Computed values

When thermal ALD of Mo on Mo(110) from MoH2(EtCp)2, then O3, then H2 (doses: 10 Pa for 2 s then 100 Pa for 10 s then 100 Pa for 10 s, with 5 s purges) is calculated with a mean-field microkinetic model on RPBE//rev-vdW-DF2 (worse than guessing on published processes) (remark: this model missed its lab check; the precursor already loosens a ligand as it lands; the model has no sink for the precursor's carbon, so any that stays limits growth; saturation is unsure, as dense layers rebuild the surface; self-limited growth; the precursor alone deposits more if its residues can form a compound), the net Mo growth per cycle (300 °C) is 9.0 atoms/nm² and the net Mo growth per cycle (400 °C) is 3.1 atoms/nm².